DFT results

When perovskite magnesium metagermanate is calculated with rigid-ion Morse (force field), the shear modulus (Hill average) is 125.9 GPa, the Young's modulus (Hill average) is 317.0 GPa, the Poisson's ratio (Hill average) is 0.259, the longitudinal speed of sound in a polycrystal is 8.692 km/s, the transverse speed of sound in a polycrystal is 4.957 km/s and the elastic Debye temperature is 777.4 K. Experimentally, MgGeO3 (ilmenite structure, R-3) has a longitudinal speed of sound of 7.97 km/s (polycrystal) and a transverse speed of sound of 4.21 km/s (polycrystal).
We ran PET-OMat-S (machine-learned potential) on PbSiGe2 (R3m) and found that its shear modulus (Hill average) is 22.83 GPa, its Young's modulus (Hill average) is 58.80 GPa, its elastic constant C11 is 77.09 GPa, its elastic constant C12 is 30.10 GPa, its elastic constant C13 is 28.86 GPa and its elastic constant C33 is 85.76 GPa.
When GaCuSeTe (Cc) is calculated with MACE-MPA-0 (machine-learned potential), the shear modulus (Hill average) is 23.39 GPa and the Young's modulus (Hill average) is 60.82 GPa.
When Cu₃AgO₂ (Cmce) is calculated with MACE-MPA-0 (machine-learned potential), the shear modulus (Hill average) is 6.33 GPa, the Young's modulus (Hill average) is 18.47 GPa, the Poisson's ratio (Hill average) is 0.458, the longitudinal speed of sound in a polycrystal is 3.625 km/s, the transverse speed of sound in a polycrystal is 1.004 km/s and the elastic Debye temperature is 139.7 K.
When Au₃Pt₃Mo₂ (P4mm) is calculated with PET-MAD-S 1.6 (machine-learned potential), the shear modulus (Hill average) is 26.25 GPa, the Young's modulus (Hill average) is 75.36 GPa, the elastic constant C11 is 235.9 GPa, the elastic constant C12 is 194.1 GPa, the elastic constant C13 is 168.7 GPa and the elastic constant C33 is 220.9 GPa.
When ZrHfCl₈ (P2) is calculated with PET-MAD-S 1.6+D3(BJ) (machine-learned potential), the shear modulus (Hill average) is 7.92 GPa, the Young's modulus (Hill average) is 19.58 GPa, the highest zone-centre vibration of the computed cell is 395.6 cm⁻¹ and the energy of mixing from HfCl4 and ZrCl4 in the P2/c structure is -0.407 meV/atom.
When CdBaO₂ (P4/mmm) is calculated with MACE-MPA-0 (machine-learned potential), the shear modulus (Hill average) is 34.68 GPa, the Young's modulus (Hill average) is 90.33 GPa, the energy of mixing from BaO and CdO in the Fm-3m structure is 173.7 meV/atom, the Poisson's ratio (Hill average) is 0.302, the longitudinal speed of sound in a polycrystal is 4.340 km/s and the transverse speed of sound in a polycrystal is 2.310 km/s.
When LaAl2Pb2 (P-3m1) is calculated with SevenNet-0 (machine-learned potential), the shear modulus (Hill average) is 12.84 GPa, the Young's modulus (Hill average) is 35.07 GPa, the elastic constant C11 is 63.22 GPa, the elastic constant C12 is 34.00 GPa, the elastic constant C13 is 32.04 GPa and the elastic constant C33 is 68.45 GPa.